Computed values

wurtzite gallium(III) nitride (space group P63mc), V_{N}-Cd_{Ga} associate, net magnetization 1 μB (q = +1), 0 μB (q = 0); HSE06 + one-dimensional multiphonon theory (remark: one charge is never the lowest (negative U); other routes probably dominate; such values missed their lab check badly, and real capture can be far faster); direct MPE electron capture cross section at 300 K (initial charge +1): 3.4e-22 cm²; direct MPE electron capture cross section at 150 K (initial charge +1): 2.6e-24 cm²; direct MPE electron capture cross section at 450 K (initial charge +1): 1.6e-20 cm²; Cn (300 K, direct multiphonon capture, defect charge q = +1 before capture): 8.8e-15 cm³/s; activation energy of the electron capture cross-section near 300 K, charge state +1: 0.23 eV
β-silicon nitride, As_{Si}, N↑ − N↓ equivalent to 1 μB at q = 0 and 0 μB at q = -1, higher-lying local minimum at q = -1; HISS + one-dimensional multiphonon theory with HSE06 coupling (remark: one charge is never the lowest (negative U); one vibration describes it poorly; depends on where the coupling is taken; such values missed their lab check badly, and real capture can be far faster); direct MPE electron capture cross section at 300 K (initial charge 0): 4.6e-17 cm²
sapphire (aluminum oxide), V_{Al}, net magnetization 3 μB (q = +2), 2 μB (q = +1); r2SCAN + one-dimensional multiphonon theory with HSE06 coupling (remark: the same atoms are lower as another defect; the spin is unsure; such values missed their lab check badly, and real capture can be far faster); σp(T = 300 K) for direct multiphonon capture of a hole at a defect of charge +1: 4.9e-20 cm²
hexagonal lanthana, Zr_{La}, N↑ − N↓ equivalent to 0 μB at q = +1 and 1 μB at q = 0, higher-lying local minimum at q = +1; r2SCAN + one-dimensional multiphonon theory with HSE06 coupling (remark: from an extrapolated curve; near or past the s-wave limit, so it only shows fast capture; such values missed their lab check badly, and real capture can be far faster); direct MPE electron capture cross section at 300 K (initial charge +1): 7e-15 cm²
baddeleyite-type hafnia, Te_{O}, O site with 3 Hf ligands, mean bond length 2.08 Å, net spin moment 0 μB when the charge is +2 and 1 μB when it is +1; r2SCAN + one-dimensional multiphonon theory with HSE06 coupling (remark: it has rearranged away from the named sites; one charge is never the lowest (negative U); the host also self-traps holes; depends on where the coupling is taken; such values missed their lab check badly, and real capture can be far faster); σp(T = 300 K) for direct multiphonon capture of a hole at a defect of charge +1: 3.9e-19 cm²
low quartz (silicon dioxide), Mg_{Si}, net magnetization 1 μB (q = +1), 0 μB (q = 0); DD-r2SCAN + one-dimensional multiphonon theory with HSE06 coupling (remark: it has rearranged away from the named sites; the same atoms are lower as another defect; from an extrapolated curve; such values missed their lab check badly, and real capture can be far faster); σp(T = 300 K) for direct multiphonon capture of a hole at a defect of charge 0: 3.9e-18 cm²
4H-silicon carbide, Rh_{i}, N↑ − N↓ equivalent to 2 μB at q = +1 and 1 μB at q = 0, higher-lying local minimum at q = 0; HSE06 + one-dimensional multiphonon theory (remark: the spin is unsure; the carrier changes its orbital on the way; one vibration describes it poorly; depends on where the coupling is taken; such values missed their lab check badly, and real capture can be far faster); σp(T = 300 K) for direct multiphonon capture of a hole at a defect of charge 0: 9.5e-19 cm²; σp(T = 150 K) for direct multiphonon capture of a hole at a defect of charge 0: 7.8e-19 cm²; σp(T = 450 K) for direct multiphonon capture of a hole at a defect of charge 0: 1.5e-18 cm²; direct multiphonon hole capture coefficient at 300 K for the defect in charge state 0: 8.7e-12 cm³/s; Ea(σp) near 300 K, q = 0 before capture: 0.02 eV
zinc-blende SiGe (space group F-43m), interstitial B, an ordered alloy, net spin 1 μB at charge 0 and 0 μB at charge -1, in a metastable form at charge -1; r2SCAN + one-dimensional multiphonon theory with HSE06 coupling (remark: one charge is never the lowest (negative U); a lower electronic state was found; such values missed their lab check badly, and real capture can be far faster); direct MPE electron capture cross section at 300 K (initial charge 0): 3.6e-15 cm²
bixbyite indium(III) oxide, V_{In}, In site with 6 O ligands, mean bond length 2.19 Å, net spin moment 3 μB when the charge is +2 and 2 μB when it is +1; r2SCAN + one-dimensional multiphonon theory with HSE06 coupling (remark: the same atoms are lower as another defect; the spin is unsure; one charge would lose its carrier to a band; other routes probably dominate; such values missed their lab check badly, and real capture can be far faster); direct MPE electron capture cross section at 300 K (initial charge +2): 3.4e-21 cm²
silicon-I, Te_{Si}-Au_{Si} associate, net magnetization 1 μB (q = 0), 0 μB (q = -1); DD-r2SCAN + one-dimensional multiphonon theory with HSE06 coupling (remark: the carrier changes its orbital on the way; from an extrapolated curve; such values missed their lab check badly, and real capture can be far faster); direct MPE electron capture cross section at 300 K (initial charge 0): 1.4e-15 cm²
monoclinic ZrO2 (space group P21/c), Os on Zr's site, net spin 1 μB at charge -3 and 0 μB at charge -4, in a metastable form at charge -3; HSE06 + one-dimensional multiphonon theory (remark: one charge is never the lowest (negative U); the repulsion is overstated; such values missed their lab check badly, and real capture can be far faster); direct MPE electron capture cross section at 300 K (initial charge -3): 3.9e-20 cm²; direct MPE electron capture cross section at 150 K (initial charge -3): 1.1e-21 cm²; direct MPE electron capture cross section at 450 K (initial charge -3): 2e-19 cm²; Cn (300 K, direct multiphonon capture, defect charge q = -3 before capture): 2.6e-13 cm³/s; activation energy of the electron capture cross-section near 300 K, charge state -3: 0.12 eV
hafnon (hafnium orthosilicate), P_{Si}, net magnetization 0 μB (q = +1), 1 μB (q = 0); DD-r2SCAN + one-dimensional multiphonon theory with HSE06 coupling (remark: one charge is never the lowest (negative U); the carrier changes its orbital on the way; from an extrapolated curve; other routes probably dominate; such values missed their lab check badly, and real capture can be far faster); direct MPE electron capture cross section at 300 K (initial charge +1): 4.4e-18 cm²
β-gallium(III) oxide (space group C2/m), N_{i}, N↑ − N↓ equivalent to 0 μB at q = +3 and 1 μB at q = +2, higher-lying local minimum at q = +3; DD-r2SCAN + one-dimensional multiphonon theory with HSE06 coupling (remark: the same atoms are lower as another defect; from an extrapolated curve; other routes probably dominate; depends on where the coupling is taken; such values missed their lab check badly, and real capture can be far faster); direct MPE electron capture cross section at 300 K (initial charge +3): 1.3e-20 cm²
InGaZnO4 (space group P2/m), P on O's site, with its cations ordered, on the O site with 3 In + 1 Zn neighbours at a mean 2.12 Å, net spin 0 μB at charge +7 and 1 μB at charge +6, in a metastable form at charge +6; DD-r2SCAN + one-dimensional multiphonon theory with HSE06 coupling (remark: it has rearranged away from the named sites; one charge is never the lowest (negative U); an unsure charge correction; from an extrapolated curve; near or past the s-wave limit, so it only shows fast capture; such values missed their lab check badly, and real capture can be far faster); direct MPE electron capture cross section at 300 K (initial charge +7): 7.6e-13 cm²